{"formula": "AlSiCN", "sg": "P3m1", "xc": "PBEsol", "compression modulus [GPa]": 209}
{"formula": "LiZn5N4", "sg": "P-42m", "xc": "r²SCAN", "compression modulus [GPa]": 129}